Simulation summary

compound  space group  system  functional  density of states within about 0.4 eV of the Fermi level [states/eV per atom]
AlWNb6  Pm-3, No. 200  neutral antisite aluminum on the tungsten sublattice, periodic cell with 32 atoms  HSEsol  0.716
PdPtSi  Pnma, No. 62  gold substituting for palladium, sublattice concentration 1/8  r²SCAN  0.174